Calculated properties

[SevenNet-l3i5 (machine-learned potential)] GdPdIn (space group P-62m): volume per atom = 22.6 Å3/atom
[HSE] rhombohedral CaGe2P2 (space group R-3m, No. 166), freestanding sheet, 2 monolayers: calculated band-gap energy = 0.00 eV
[BLYP] Cs2SrSn2S4 (space group C2/m), (110) surface, 7.9 Å film: calculated band-gap energy = 1.49 eV
[GGA-PBEsol] orthorhombic calcium titanium oxide (CaTi2O4) (space group Cmcm, No. 63): bulk modulus K = 197 GPa
[r²SCAN] monoclinic Ag4GaSn intermetallic (space group C2/m, No. 12), neutral V_Ag (next to 7 Ag, 1 Ga and 4 Sn), cell size N_atoms = 24: electronic density of states near the Fermi level (within about 0.4 eV) = 0.278 states/eV per atom
[WC] SrScSb (space group P4/nmm), (100) surface, 6.8 Å film: calculated band-gap energy = 0.00 eV
[HSE] orthorhombic tantalum rhodium silicide (TaRhSi) (space group Pnma, No. 62), Ag_Rh, 25% Ag doping: electronic density of states near the Fermi level (within about 0.4 eV) = 0.325 states/eV per atom
[HSE] FePd2Au (space group P4/mmm), (110) surface, 3.9 Å film: calculated band-gap energy = 0.00 eV
[HSE] trigonal tungsten titanium oxide (WTi2O6) (space group P-31m, No. 162), (10-10) surface, d_slab = 12.9 Å: magnetization M = 0.22 μB/atom
[HSEsol+SOC] triclinic CsHIF7 (space group P-1, No. 2), (100) surface, d_slab = 10.2 Å: calculated band-gap energy = 5.78 eV
[GGA-PBEsol] trigonal ordered Cd0.25Zn0.75S0.5Te0.5 (space group P3m1, No. 156): C13 = 35.89 GPa, C33 = 104.2 GPa, C44 = 20.06 GPa, Hill-averaged Poisson ratio = 0.319, aggregate compressional wave velocity VP = 4.114 km/s, transverse sound velocity vt of the polycrystalline aggregate = 2.120 km/s
[rVV10] monoclinic ordered W0.4Mo0.6S1.8Se0.2 (space group Cm, No. 8), freestanding sheet, 2 monolayers: average electron effective mass = 0.46 m₀
[r²SCAN] Nb3Au (space group Pm-3n), V substituting for Nb, 8.33% V: electronic density of states near the Fermi level (within about 0.4 eV) = 1.044 states/eV per atom, spin polarisation in the vicinity of the Fermi level = 8.84 %, net spin magnetization integrated over the cell = 3.818 μB, largest local spin magnetic moment μ_spin = 1.621 μB
[r²SCAN] monoclinic ordered Sc1.5In0.5HfN3 (space group Pm, No. 6), neutral V_Hf (site 2 of 2), cell size N_atoms = 24: mean outward displacement of first-shell atoms from the defect site = 0.166 Å, maximum displacement of a host atom from its unrelaxed position = 0.200 Å
[GGA-PBEsol] orthorhombic magnesium rhodium nickel antimonide (Mg2RhNiSb2) (space group Ibam, No. 72), (010) surface, d_slab = 12.4 Å: electronic density of states near the Fermi level (within about 0.2 eV) = 0.658 states/eV per atom
[vdW-DF2] HfTiCoIn (space group P4mm): electronic density of states near the Fermi level (within about 0.2 eV) = 1.181 states/eV per atom, Fermi-surface average of vF = 2.009 10⁵ m/s, spin polarisation in the vicinity of the Fermi level = 4.94 %, largest local spin magnetic moment μ_spin = 0.660 μB
[HISS+SOC] Lu2ZrO5 (space group Cmcm), (001) surface, 10.7 Å film: calculated minimum direct energy gap = 5.225 eV
[r²SCAN] rhombohedral La4Ga2Al intermetallic (space group R-3m, No. 166), Cu_Ga, 1/8 substitution: electronic density of states near the Fermi level (within about 0.4 eV) = 0.876 states/eV per atom
[SevenNet-0 (machine-learned potential)] rhombohedral Ta2Mo5 intermetallic (space group R-3m, No. 166), neutral V_Mo (next to 2 Mo and 6 Ta), in the tantalum-rich limit, using a cell of 28 atoms: defect formation energy = 1.72 eV
[HSE] trigonal ordered Mg0.5Cd0.25Zn0.25O (space group P3m1, No. 156), F_O (next to 1 Cd and 3 Zn), 1/16 substitution (remark: doubtful: it includes the strain energy of another functional's geometry): substitution energy E_sub = -0.08 eV
[rev-vdW-DF2] CoCl3 (space group R-3), sheet, 3 layers: ionisation energy = 6.70 eV
[optB88-vdW] monoclinic Sb3Te2Se2 (space group C2/m, No. 12), (110) surface, d_slab = 12.2 Å: electron work function = 4.30 eV
[GGA-PBEsol] orthorhombic Hg3STe2 (space group Cmc21, No. 36), (010) surface, d_slab = 11.5 Å: ionisation energy = 5.09 eV
[HSE] trigonal Ga5AlAs4Sb2 (space group P3m1, No. 156), Si_Sb (next to 4 Ga), 1/8 substitution: calculated maximum bandgap in the neighbourhood of the Fermi energy = 0.429 eV, calculated energy of the lowest unoccupied state relative to the highest occupied state = 0.000 eV